According to r2SCAN+rVV10, cubic C$_4$Ge$_3$Si in Pm$\bar{3}$m, No. 221 has a cell volume per atom of 9.8 Å³/atom.